4H-silicon carbide (P63mc, no. 186), point defect Ta_{Si}, 4H polytype, charge 0, spin 1/2, on the quasi-cubic site of Si, about C1 symmetry, nucleus: Si with 4 C at 1.86 to 1.91 Å, 3.04 Å from the atom with the most spin by r2SCAN on HSE06 geometries (remark: not fully relaxed) → net spin on the atom (in its Voronoi cell) 0.019 electrons
TiSi2O6 glass, reaction Si-O + NH3 → Si-NH2 + H-O of one molecule with one Si-O bond, single typical site: bond length 1.63 Å, Si under attack with 4 O neighbors, departing O with 2 Si neighbors and a bond angle of 126° by transition-state theory on r2SCAN+rVV10 (remark: not checked against measurements; a learned potential made the glass; other bonds change too; the search is unsure in glasses with a metal; counted from a lower form of the glass; no tunnelling or back reaction) → log10 of the rate per bond in s⁻¹ (in equilibrium with the gas at 1 bar, 400 °C) -7.7, log10 of the rate per bond in s⁻¹ (in equilibrium with the gas at 1 bar, 900 °C) -2.2
N/H anion-codoped Pca21 ZrO2, N on 1.56% and H on 1.56% of the anion sublattice, variable-cell relaxation to zero stress, Zr32O62NH supercell by r2SCAN+rVV10 (remark: not checked against measurements) → lattice constant a 5.267 Å, lattice constant b 5.061 Å, lattice constant c 5.090 Å
Ir(111) (clean), band of the antisymmetric C-H stretch of CH2 bonded to two C (2 modes per cell) at the reacting site after the step Ru(EtCp)2 → C14H17Ru* + H* (Ru(EtCp)2 dissociates at a C-H bond of an ethyl's CH3), cell covering 1.0 square nanometres by rev-vdW-DF2 (remark: such values missed their lab check in r2SCAN+rVV10; the product may have lower forms) → harmonic wavenumber (intensity-weighted mean) 2924 cm-1
substitutional nitrogen (N_O) near the interface in an amorphous HfO2-on-In3GaZn2O8 stack, both layers amorphous, z = 0.5 Å into a-In3GaZn2O8 (z = 0 at interface 1), bonding neighbors: 1 Ga, 1 Hf, 1 Zn by DFT (r2SCAN) (remark: one site in one model; the glass itself may hold the carrier; includes a wider rearrangement of the stack; not converged with the cell's size; the same calculation in HSE06 missed its lab check) → transition level above valence band of amorphous In3GaZn2O8 (+5/0) 0.64 eV
CaF2(111) slab, reaction Ca(HCOO)2* → Ca vacancy + Ca(HCOO)2(g) at a top Ca atom (originally bonded to 7 F), simulation cell with a 1.52 nm² cross-section parallel to the surface by r2SCAN+rVV10 (remark: not checked against measurements) → desorption energy of the etch product 5.47 eV
Pt (Fm-3m), (7 -1 1) surface, unreconstructed, vicinal to (100) by r2SCAN+rVV10 on rescaled PBEsol geometries (remark: not checked against measurements) → surface energy 2.4 J/m²
A-lanthana, nearest-neighbor Al_{La}–Zr_{La} pair, charge 0, spin 1/2, about Cs symmetry, nucleus: Al with 4 O at 1.78 to 1.84 Å, 1 Zr at 3.12 Å and 2 La at 3.23 Å, part of the defect, 3.12 Å from the atom with the most spin by PBEsol on HSE06 geometries (remark: this charge is never the stable one; the isotropic part lacks core polarization) → isotropic ²⁷Al hyperfine coupling a 46.1 MHz, axial ²⁷Al hyperfine coupling b (A∥ = a + 2b) 0.55 MHz